1. BaPtSn (space group P213): r2SCAN meta-GGA calculated density 8.21 g cm⁻³, formation energy ΔE_cp relative to the most competing phases -92 meV per atom, crystal binding energy relative to isolated atoms 4.62 eV atom⁻¹, total DOS at the Fermi energy 0.20 per eV per atom
2. BaSr3 (space group Pm-3m), wavelength: 633, thickness: 10: r2SCAN meta-GGA hyperbolic bandwidth 0.00 eV
3. PtAu2Al6 (space group Immm): r2SCAN meta-GGA lowest plasma energy ħω_p over all polarisations 7.42 eV, fraction of incident solar radiation absorbed by a flat surface 23 %, −ε_1/ε_2 at 633 nm 4.08, 633 nm reflectivity 88 %, luminous transmittance in daylight (10 nm film) 70 %, difference in reflectivity between polarization directions at a wavelength of 633 nm 0 points
4. CsNbWO6 (space group Cc): at 0 K, r2SCAN max. clamped EO coefficient r_ij 25.39 pm/V, constant-strain EO figure of merit n³r in the most favorable direction 243.9 pm/V, largest clamped electro-optic figure of merit n³r/ε with ε along the field 5.13 pm/V